melt-quenched amorphous InGaZnO4 (quench rate 3 K/ps), pristine, quenched model 8
functional: HSE06 ΔSCF on r2SCAN geometries
remark: such values missed their lab check; a learned potential made the glass
change in the average core-level separation E_b(O 1s) − E_b(In 3d) compared with the In2O3 crystal: -0.03 eV
offset of the mean oxygen 1s minus gallium 2p binding-energy difference from the crystalline beta-Ga2O3 value: -0.28 eV
change in the average core-level separation E_b(O 1s) − E_b(Zn 2p) compared with the ZnO crystal: -0.41 eV

the aqueous cleavage of the Si-Si bond of Si(OH)2-Si on an edge of a ten-atom cage cut from silicon and capped with H, as on a (100) face (a cluster model of silicon) by OH⁻, 3 further explicit waters, etchant at 1 mol/L, associative path
functional: B3LYP-D4/C-PCM
remark: this method missed its lab check
free-energy increase ΔG at 25 °C between the two states identified by ωB97M-V as setting the barrier: 74.8 kJ mol⁻¹

SiCl3CH3 adsorbed on Si-terminated hexagonal MoSi2(10-11)
functional: detailed balance with unit sticking on r2SCAN+rVV10//rev-vdW-DF2
remark: the same calculation in rev-vdW-DF2 missed its lab check on binding energies
lg(k_des/s⁻¹) at T = 200 °C: 11.6
lg(k_des/s⁻¹) at T = 300 °C: 12.3
lg(k_des/s⁻¹) at T = 400 °C: 12.8

β-Si3N4 (space group P63/m), Pt on Si's site, net spin 1 μB at charge +1 and 0 μB at charge 0
functional: HSE06
remark: such barriers missed their lab check, and real ones can be far lower
classical barrier to hole trapping by the defect in charge state 0, from configuration-coordinate curves: 0.03 eV
non-radiative hole-capture barrier by Marcus theory, starting from charge state 0: 0.02 eV

Cu at the Ir(111)/α-quartz SiO2(0001) coincidence interface with O-terminated SiO2, 1 solute per 0.83 nm², 13:4 surface unit cell match, twist angle 13.9°, SiO2 strain -0.4% and -0.4%
functional: PBEsol
remark: the same calculation in r2SCAN missed its lab check; an idealized interface, with no sites tried inside the SiO2; the partner has distorted; the fracture surfaces are metastable; the bare oxygen-rich face may have a lower form
Rice-Wang ΔW_sep per solute, solute retained on the cleaved Ir surface (< 0 embrittling): 0.68 eV

parallel bilayer of PtSe2 on HfS2 in AbC CaB stacking, site letters run upward, cations lowercase and anions uppercase, layers constrained to equal in-plane lattice constants
functional: rev-vdW-DF2
remark: not checked against measurements; sensitive to the choice of valence shells
total energy relative to the AbC AbC-stacked bilayer: 81.76 meV per unit cell
perpendicular distance between facing atomic planes of neighbouring layers: 3.607 Å

the reaction NH3* + O* → NH2* + OH* on Rh(111)
functional: harmonic transition-state theory on r2SCAN+rVV10//rev-vdW-DF2
remark: the same calculation in rev-vdW-DF2 missed its lab check on barriers; the slab's lower magnetic state isn't used
300 °C reverse rate constant per site at unit coverages, log10(k/s⁻¹): 7.1

freestanding (011)-oriented Hf0.5Zr0.5O2 thin film 8 cation layers thick, cut from the ferroelectric orthorhombic Pca2_1 phase, polar axis c, Hf and Zr in alternate planes, with 1 × (O²⁻ added on the positive face and O²⁻ taken off on the negative face) per 37 Å² cell
functional: r2SCAN+rVV10
remark: not checked against measurements; it may have no barrier to the lower form; only metastable
expansion (+) or contraction (−) of the 1–2 cation layer spacing relative to bulk (numbering starts at the face the polarization points toward): 4.6 %
expansion (+) or contraction (−) of the 2–3 cation layer spacing relative to bulk (numbering starts at the face the polarization points toward): -4.9 %
expansion (+) or contraction (−) of the 3–4 cation layer spacing relative to bulk (numbering starts at the face the polarization points toward): -4.6 %
expansion (+) or contraction (−) of the 4–5 cation layer spacing relative to bulk (numbering starts at the face the polarization points toward): -4.2 %
expansion (+) or contraction (−) of the 5–6 cation layer spacing relative to bulk (numbering starts at the face the polarization points toward): 1.0 %
expansion (+) or contraction (−) of the 6–7 cation layer spacing relative to bulk (numbering starts at the face the polarization points toward): 0.5 %

amorphous In-Zn oxide (In:Zn = 1:3), O atom (bonded to 2 In and 2 Zn; 2.70 Å from the defect) (the higher in coupling of 2 such) at interstitial H (charge -1; as a hydroxyl; nearest metals Zn at 2.2 Å, Zn at 2.3 Å, In at 2.5 Å, In at 2.6 Å and In at 2.6 Å)
functional: r²SCAN
remark: such values missed their lab check; a learned potential made the glass; it may ionize in a larger cell; metals trap two of the electrons, and in HSE06 such forms are almost never as stable as charge +1; includes a lasting rearrangement of the glass
¹⁷O C_Q: 4.22 MHz
asymmetry parameter of the nuclear quadrupole interaction: 0.52

PhEt adsorbed on Mo(110), PhEt: ethylbenzene
functional: rev-vdW-DF2
nearest-neighbour C_ads–Mo_surf distance: 2.20 Å
d_max(C-C) within the adsorbate: 1.53 Å

orthorhombic Ca2Hg intermetallic (space group Pnma), r²SCAN meta-GGA geometry, axes labelled c, a, b from longest to shortest
functional: LAK
specific Sharvin conductance, (001) plane: 0.267 ×10¹⁵ S/m²
specific Sharvin conductance, (100) plane: 0.268 ×10¹⁵ S/m²
specific Sharvin conductance, (010) plane: 0.439 ×10¹⁵ S/m²
specific Sharvin conductance, (110) plane: 0.405 ×10¹⁵ S/m²
specific Sharvin conductance, (101) plane: 0.273 ×10¹⁵ S/m²
specific Sharvin conductance, (011) plane: 0.417 ×10¹⁵ S/m²

beta-Ga2O3 (space group C2/m), interstitial Na
functional: r2SCAN with HSE06 band edges + a hydrogenic model with r2SCAN's band mass
remark: a lower state may be missing; the host's gap may be too narrow
(1+/0) charge transition level above the VBM: 4.17 eV
donor ionization energy (1+/0): 0.03 eV

CH3Cl adsorbate on the Al/Ni-terminated NiAl(110) facet
functional: optB88-vdW//rev-vdW-DF2
remark: the same calculation in rev-vdW-DF2 missed its lab check
E_ads (negative if bound): -0.37 eV
formation energy w.r.t. CH4(g) + HCl(g) + H2(g): 0.46 eV

isolated neutral K–Re atom pair, lowest state found, repulsive part of V(R), classical collision of moving Re with stationary K, lab-frame projectile energy
functional: scalar-relativistic r2SCAN
remark: not checked against measurements
nuclear stopping cross section at 576 eV: 700 eV Å²
nuclear stopping cross section at 1729 eV: 1310 eV Å²
nuclear stopping cross section at 5763 eV: 2390 eV Å²
nuclear stopping cross section at 17288 eV: 3730 eV Å²

pristine Cu2O(111), ordered monolayer of the carboxylic acid C19H38O2 (R-COOH → RCOO* + H*, R = octadecyl, H* on a surface anion), 4.84 molecules/nm², 3 per cell
functional: r2SCAN+rVV10 on rev-vdW-DF2 geometries
remark: not checked against measurements; a non-stoichiometric surface may be more stable; not every molecule is bonded to the surface; protons moved, so the layer isn't quite the equation's product; includes a rearrangement of the surface
monolayer formation energy per molecule from the uncoated substrate and the vapor (negative values favorable): -2.89 eV

cubic Al (aluminum) (space group Fm-3m), decohesion at a (111) layer of niobium atoms substituting for aluminum, 3.63 Nb atoms/nm² (1 per 4 primitive surface cells), charge-neutral supercell, cleaved between atomic layers 2.30 Å apart
functional: RPBE on rescaled r2SCAN geometries
remark: not checked against measurements
ideal work of separation to form two relaxed surfaces: 1.72 J m⁻²